Q: What does r2SCAN give for an iridium dopant on an indium site (Ir(In)) in wurtzite indium monoarsenide (1 in 18)?
A: The unit-cell edge length a is 4.299 angstrom, the unit cell dimension c is 7.052 angstrom, the mean dopant–neighbour distance over the 4 closest atoms is 2.385 angstrom and the volume change per atom is -0.915 %.

Task: estimate the r2SCAN result for a magnesium dopant on a zinc site (Mg(Zn)) in La2 P4 Rh3 Zn1 [P-4m2, #115] (1 in 4).
Answer: unit-cell edge length a 4.226 angstrom, unit cell dimension c 9.725 angstrom, mean dopant–neighbour distance over the 4 closest atoms 2.564 angstrom and volume change per atom 0.634 %

Task: estimate the PBEsol result for a (010) film of Hf1 In2 (about 14 Å thick).
Answer: unit-cell edge length a 4.275 angstrom, b lattice parameter 4.431 angstrom, average distance from each atom to its closest neighbor 2.998 angstrom and thickness between the outermost atoms 11.80 angstrom

Q: What does r2SCAN give for a hafnium dopant on a tantalum site (Hf(Ta)) in Mo1 Nb2 P5 Ta2 [P-6m2, #187] (1 in 6)?
A: The unit-cell edge length a is 3.316 angstrom, the unit cell dimension c is 16.51 angstrom, the mean dopant–neighbour distance over the 6 closest atoms is 2.583 angstrom and the volume change per atom is 0.869 %.

Q: What does r2SCAN give for a phosphorus dopant on a sulfur site (P(S)) (next to 1 Ca and 3 Mo) in Chevrel phase CaMo6S8 (1 in 16)?
A: The unit-cell edge length a is 9.222 angstrom, the unit cell dimension c is 11.46 angstrom, the mean dopant–neighbour distance over the 4 closest atoms is 2.509 angstrom and the volume change per atom is 0.259 %.

Q: What does r2SCAN+D3(BJ) give for Pt1 S3 Se3 Sn2 [P3m1, #156]?
A: The unit-cell edge length a is 3.703 angstrom and the unit cell dimension c is 17.46 angstrom.

Q: What does PBEsol give for a (10-11) film of PtAg2 (about 11 Å thick ({511} on the underlying cubic axes))?
A: The unit-cell edge length a is 2.795 angstrom, the b lattice parameter is 14.88 angstrom, the average distance from each atom to its closest neighbor is 2.740 angstrom and the thickness between the outermost atoms is 10.75 angstrom.

Q: What does r2SCAN give for Pt2 Rb1 Se3 [R-3m, #166]?
A: The unit-cell edge length a is 7.430 angstrom and the unit cell dimension c is 20.45 angstrom.